Computed values

F on N's site with added H near the interface of Al2O3 on GaN(0001), 4.7 Å deep in GaN, interface 1, Ga-face (0001) GaN/Al2O3 / DFT-r2SCAN (remark: one site in one model; not checked against measurements) / E_bind(H) w.r.t. H_i 5.1 Å into GaN, positive if bound, EF = E_midgap of GaN: 0.43 eV / energy to release H into an interstitial site 5.1 Å into GaN, Fermi level at the GaN conduction-band minimum: 1.84 eV